With hybrid DFT (HSE06), we obtain for the (Al$_\text{Si}$–Au$_\text{Si}$) defect complex in diamond cubic Si (charge 0, spin 1, about C3v symmetry, nucleus: Si with 4 Si at 2.36 to 2.37 Å, 5.78 Å from the atom with the most spin, mean of 3 alike) (remark: the ground state is unsure; the isotropic part lacks core polarization) an isotropic hyperfine interaction with the ²⁹Si nucleus of -5.48 MHz and a ²⁹Si dipolar hyperfine coupling T (A∥ = a$_{iso}$ + 2T) of -1.51 MHz.
Calculations on the (Si$_\text{C}$–F$_\text{i}$) defect complex in 4H-CSi (4H polytype, charge 0, spin 1/2, on the hexagonal site of C, about Cs symmetry, nucleus: Si with 3 C at 1.87 to 1.88 Å and 1 Si at 2.18 Å, 2.18 Å from the atom with the most spin, mean of 2 alike) with PBEsol on HSE06 geometries (remark: this charge is never the stable one; the isotropic part lacks core polarization) yield an isotropic hyperfine interaction with the ²⁹Si nucleus of -4.13 MHz and a ²⁹Si dipolar hyperfine coupling T (A∥ = a$_{iso}$ + 2T) of -2.73 MHz.
Calculations on Cd$_\text{Si}$ in quartz (O$_{2}$Si) [#154] (charge +2, spin 2, about C2 symmetry, nucleus: Si with 4 O at 1.58 to 1.68 Å, 1.68 Å from the atom with the most spin, mean of 4 alike) with r²SCAN on HSE06 geometries (remark: a lower, rearranged state exists; the ground state is unsure; the isotropic part lacks core polarization) yield an isotropic hyperfine interaction with the ²⁹Si nucleus of 8.56 MHz and a ²⁹Si dipolar hyperfine coupling T (A∥ = a$_{iso}$ + 2T) of -0.18 MHz.
With DD-PBE0 on HSE06 geometries, we obtain for P on Si's site next to Ti on Si's site in beta-Si3N4 [P63/m] (charge -2, spin 1/2, about C1 symmetry, nucleus: Si with 4 N at 1.67 to 1.75 Å, 3.1 Å from the atom with the most spin) (remark: the isotropic part lacks core polarization) an isotropic hyperfine interaction with the ²⁹Si nucleus of -17.7 MHz and a ²⁹Si dipolar hyperfine coupling T (A∥ = a$_{iso}$ + 2T) of -1.17 MHz.